compound & symmetry & system & theory & remark & result \\
\hline
intermetallic BaLaGa & P4/nmm & - & r2SCAN+rVV10 & - & E$_{f}$ -0.4 eV atom⁻¹ \\
SrCaZnIn & F-43m & (111) surface, ending in Sr over In and, on the other side, ending in Zn over Ca & r²SCAN & - & average surface energy 0.61 J m⁻²; azimuthally averaged mean surface stress (tensile > 0) 1.0 N/m \\
ordered Mg$_{0.5}$Zn$_{0.5}$Te & I-42d & (101) surface, outermost layer half a plane of Te, subsurface Mg, from the bulk band edges & HSE & - & E$_{vac}$ − E$_{CBM}$ 3.4 eV \\
vanadium sulfide V$_{2}$S$_{3}$ & P-1 & (001) surface, outermost layer half a plane of S, subsurface V, 2 S, 2 V, 2 S, V, 2 S and V & r²SCAN & - & electron work function 5.3 eV \\
MgTe$_{0.938}$O$_{0.062}$ & P6$_{3}$mc & random solid solution & r2SCAN+rVV10 & - & mixing energy per atom (ΔE$_{mix}$) 52.2 meV/atom; interaction parameter Ω 1.781 eV per shared site; calculated density 3.84 g/cm³; excess volume relative to Vegard's law -0.8 % \\
iron aluminum fluoride FeAlF$_{5}$ & Immm & (110) surface, outermost layer half a plane of F, subsurface F and FeAlF$_{2}$, from the bulk band edges & r2SCAN+U & - & VBM depth below vacuum 6.6 eV \\
huntite-type HoAl$_{3}$(BO$_{3}$)$_{4}$ & - & Al$_{\mathrm{Ho}}$ defect, at the allowed chemical potentials that minimize its formation energy & r2SCAN with HSE06 band edges & - & formation energy (charge 0, Fermi level at VBM) 1.93 eV; formation energy (charge -1, Fermi level at VBM) 8.03 eV; formation energy (charge -2, Fermi level at VBM) 14.77 eV \\
lanthanum gold germanide LaAuGe & P6$_{3}$mc & Vac$_{\mathrm{Ge}}^{0}$ defect, Ge-rich & r²SCAN & - & E$_{f}$ (unrelaxed) 2.51 eV \\
KErO$_2$ & #166 & Co-on-Er substitution & r2SCAN with HSE06 band edges & further charges may be stable & number of unpaired spins in the +3 charge state (4f electrons not counted) 3; number of unpaired spins in the +2 charge state (4f electrons not counted) 2; number of unpaired spins in the 0 charge state (4f electrons not counted) 4; number of unpaired spins in the -1 charge state (4f electrons not counted) 3; number of unpaired spins in the -2 charge state (4f electrons not counted) 2 \\
actinium chloride AcCl$_{3}$ & P6$_{3}$/m & Mg$_{\mathrm{Ac}}$ defect & r2SCAN+rVV10 with HSE06 band edges & - & number of singly occupied orbitals in the +3 charge state 0.00; number of singly occupied orbitals in the +1 charge state 0.00; number of singly occupied orbitals in the 0 charge state 1; number of singly occupied orbitals in the -1 charge state 0.00 \\
Zr2N2Se & P63/mmc & interstitial H & HSE & further charges may be stable & trap level E$_{t}$ − E$_{v}$ (+/-) 1.12 eV; trap depth E$_{c}$ − E$_{t}$ (+/-) 0.04 eV \\
ZnAs & Pbca & As vacancy, in the growth that favours it most & r2SCAN with HSE06 band edges & - & formation energy with the Fermi level at midgap 1.72 eV \\
wurtz-stannite AgCd$_{2}$GaS$_{4}$ & - & interstitial Ag (Ag$_{\mathrm{i}}$) diffusion, ion charge: 1, path: the easiest & HSE06 on a learned potential's paths & - & activation energy for migration 0.15 eV \\
Sr2LaGaO5 & Fmmm & Sr vacancy, site 8f at 0.25 0.25 0.25 & r2SCAN with HSE06 band edges & further charges may be stable & number of singly occupied orbitals in the +2 charge state 0.00; number of singly occupied orbitals in the -1 charge state 1; number of singly occupied orbitals in the -2 charge state 0.00 \\
sodium barium palladium hydride NaBaPdH$_{3}$ & P6$_{3}$/mmc & (0001) surface, outermost layer half a plane of Na, subsurface BaPdH$_{3}$, from the bulk band edges & r²SCAN & - & E$_{vac}$ − E$_{CBM}$ 0.8 eV \\
Y$_{3}$Mg$_{2}$Ir$_{2}$PtZn & Amm2 & (001) surface, outermost layer half a plane of Zn, subsurface 2 Mg & r²SCAN & - & electron work function 3.7 eV \\
strontium manganese oxide SrMnO$_{3}$ & C222$_{1}$ & - & r2SCAN+U & - & net magnetic moment μ 0.0 Bohr magnetons per atom \\
SrCu$_{2}$(BO$_{3}$)$_{2}$ & I4/mcm & (101) surface, outermost layer O, subsurface Cu, from the bulk band edges & HSE & - & E$_{vac}$ − E$_{CBM}$ 2.4 eV \\
CuGa$_{2}$AsSe$_{2}$ & I-4m2 & Mg$_{\mathrm{Ga}}$ defect, at the allowed chemical potentials that minimize its formation energy & r2SCAN with HSE06 band edges & - & formation energy with the Fermi level at midgap 0.79 eV \\
Pb$_{0.257}$Sn$_{0.743}$Te & Fm-3m & random solid solution & r2SCAN+rVV10 & - & mixing energy per atom (ΔE$_{mix}$) 2.8 meV/atom; interaction parameter Ω 0.029 eV per shared site; calculated density 6.86 g/cm³; excess volume relative to Vegard's law 0.8 % \\
Mn$_{2}$Fe(CN)$_{6}$ & P-31m & (11-20) surface, outermost layer N (out of C$_{2}$N), subsurface half a plane of C, 2 N, 2 C (out of C$_{2}$N) and Mn$_{2}$Fe & r²SCAN & - & Δz of surface N (positive away from the slab center) 0.15 Å \\
InGaAlSb3 & Imm2 & Al vacancy & r2SCAN+rVV10 with HSE06 band edges & - & number of singly occupied orbitals in the 0 charge state 1; number of singly occupied orbitals in the -2 charge state 1; number of singly occupied orbitals in the -3 charge state 0.00 \\
cadmium telluride CdTe & - & In$_{\mathrm{Cd}}$–Cl$_{\mathrm{Te}}$ pair & HSE & - & total magnetization for charge state q = +2 0 μ_B; total magnetization for charge state q = 0 0 μ_B \\
maricite-type AgMgVO$_{4}$ & - & Si$_{\mathrm{V}}$ defect & HSE & further charges may be stable & trap level E$_{t}$ − E$_{v}$ (0/-) 0.64 eV; trap depth E$_{c}$ − E$_{t}$ (0/-) 3.18 eV \\